Q: What does PBE give for fluorite-type PtIn2(111) surface (11.2 Å film)?
A: The mean distance to the nearest neighbour is 2.777 Å, the distance between the film's outermost nuclei is 9.151 Å and the shortest distance between two atoms is 2.763 Å.

Task: estimate the PBEsol result for orthorhombic PdSi(001) surface (18.3 Å film).
Answer: mean distance to the nearest neighbour 2.421 Å, distance between the film's outermost nuclei 17.06 Å and shortest distance between two atoms 2.401 Å

Task: estimate the PBE result for InAlAsSb(11-20) surface (space group No. 160) (8.8 Å film).
Answer: mean distance to the nearest neighbour 2.570 Å, distance between the film's outermost nuclei 7.228 Å and shortest distance between two atoms 2.444 Å

Task: estimate the PBEsol result for the (11-20) surface of MnCo (space group P-6m2) (3.7 Å film) (remark: doubtful).
Answer: mean distance to the nearest neighbour 2.219 Å, distance between the film's outermost nuclei 2.270 Å and shortest distance between two atoms 2.088 Å

Q: What does r2SCAN give for In2AlP2Sb(11-20) surface (space group No. 164) (5.7 Å film)?
A: The mean distance to the nearest neighbour is 2.604 Å, the distance between the film's outermost nuclei is 4.250 Å and the shortest distance between two atoms is 2.413 Å.

Task: estimate the PBEsol result for the (110) surface of CsKSe (space group F-43m) (11.3 Å film).
Answer: mean distance to the nearest neighbour 3.325 Å, distance between the film's outermost nuclei 9.265 Å and shortest distance between two atoms 3.188 Å

Q: What does PBEsol give for Sc3In2N5(100) surface (space group No. 12) (14.0 Å film)?
A: The mean distance to the nearest neighbour is 2.136 Å, the distance between the film's outermost nuclei is 12.82 Å and the shortest distance between two atoms is 2.011 Å.

Q: What does PBEsol give for ZrTiSi2(010) surface (space group No. 26) (5.1 Å film)?
A: The mean distance to the nearest neighbour is 2.509 Å, the distance between the film's outermost nuclei is 4.215 Å and the shortest distance between two atoms is 2.392 Å.

Task: estimate the LDA result for GaAl3As3Sb(010) surface (space group No. 8) (6.1 Å film).
Answer: mean distance to the nearest neighbour 2.455 Å, distance between the film's outermost nuclei 4.827 Å and shortest distance between two atoms 2.398 Å

Q: What does PBEsol give for TaWMoP3(11-20) surface (space group No. 156) (8.1 Å film)?
A: The mean distance to the nearest neighbour is 2.414 Å, the distance between the film's outermost nuclei is 6.739 Å and the shortest distance between two atoms is 2.348 Å.

Q: What does PBEsol give for the (010) surface of In2GaAlP4 (space group Cm) (6.0 Å film)?
A: The mean distance to the nearest neighbour is 2.382 Å, the distance between the film's outermost nuclei is 4.561 Å and the shortest distance between two atoms is 2.304 Å.

Q: What does PBEsol give for rock-salt TiC(001) surface (space group No. 225) (8.6 Å film)?
A: The mean distance to the nearest neighbour is 2.104 Å, the distance between the film's outermost nuclei is 6.519 Å and the shortest distance between two atoms is 2.069 Å.